{"compound": "orthorhombic MnFeW2Si4", "space_group": "#26", "system": "2/2 SL", "method": "DFT-PBEsol", "average distance from Fe to its 7 nearest neighbors [angstrom]": 2.482}